Computed values

Ge2Si5C in Cm, (010) surface, 9.2 Å film | hybrid DFT (HSE06) | electron affinity (EA) 4.45 eV
monoclinic HfZrS3 in C2/m | MACE-MPA-0 (machine-learned potential) | V/N 20.1 Å³/atom
tetragonal TaNb4 in I4/m | HSE03 | density of states within about 0.4 eV of the Fermi energy 1.247 states/eV per atom
tetragonal BaMg2Bi2 in I4/mmm, neutral Bi vacancy, 45-atom cell, chemical potentials of the pure elements | r2SCAN+SOC | formation energy E_f 2.58 eV
cubic Ba3SrAg in Pm-3m | DFT-LDA (remark: doubtful: it includes the strain energy of another functional's geometry) | formation energy 0.01 eV per atom
orthorhombic IrGe4 in Ccce, (001) facet, thickness t = 5.7 Å | PET-MAD-S 1.6 (machine-learned potential) | γ_surf 1.13 J m-2
tetragonal FeCo2Al3 in P4/mmm | PET-OMat-S (machine-learned potential) | formation energy -0.52 eV per atom
Pt5Ag3 in Cm | MGGAC | density of states within about 0.4 eV of the Fermi energy 0.693 states/eV per atom
Tl2ReBr6 in C2/m, Se substituting for Br (site 1 of 2), 1 in 24 | OFR2 (remark: not the ground state) | cell spin magnetic moment 11 Bohr magnetons | highest spin moment of any atom 2.326 Bohr magnetons
tetragonal Ba8Ca in I4/mmm, (100) facet, thickness t = 6.4 Å | DFT (r2SCAN) | electron work function 2.35 eV
tetragonal TiNb4C4 in I4/m | DFT (PBEsol) | V/N 12.0 Å³/atom
trigonal Ba3MgZn5Sb6 in P31m | DFT (r2SCAN) | formation energy -0.68 eV per atom
monoclinic AgPb2ClBr4 in C2/m | MACE-MPA-0+D3(BJ) (machine-learned potential) | formation energy -1.06 eV per atom
orthorhombic Sc4HfN5 in Immm, (010) facet, thickness t = 6.7 Å | GAM | density of states within about 0.2 eV of the Fermi energy 0.181 states/eV per atom
W6PdIr in Pm-3 | OFR2 | V/N 15.4 Å³/atom
orthorhombic YbPdIr in Imma | SCAN (remark: doubtful: the cell and its end members may not have kept one structure) | mixing enthalpy with respect to Fd-3m YbIr2 and Fd-3m YbPd2 29.56 meV per atom
Al4PAsSb2 in Cm | DFT (PBEsol) | lowest ω_opt(Γ) (< 0 if imaginary) 51.36 cm⁻¹
tetragonal HfCuSi2 in P4/nmm, (100) facet, thickness t = 7.3 Å | DFT (PBEsol) | electron work function 4.45 eV
monoclinic In3Ga2AsSb4 in Cm, (010) facet, thickness t = 6.7 Å | DFT (PBEsol) | γ_surf 0.52 J m-2
monoclinic CaBi2O4 in C2/m, (001) facet, thickness t = 12.2 Å | SOGGA | electron affinity (EA) 3.40 eV
MgNbIrNi in F-43m, Ru substituting for Ir, 1 in 8 | MS-B86bl | density of states within about 0.4 eV of the Fermi energy 0.825 states/eV per atom
Sr2Ir2GaGe in P4mm, Zn substituting for Ge, 1 in 4 | OFR2 | density of states within about 0.4 eV of the Fermi energy 0.424 states/eV per atom
monoclinic LuMn4Al8 in C2/m, Al-site Ni (14-fold site), substituted fraction x = 1/16 | DFT (r2SCAN) | substitution energy E_sub 0.79 eV
orthorhombic SrPt2In3 in Cmcm, (110) facet, thickness t = 20.2 Å | r2SCAN+SOC | electron work function 2.41 eV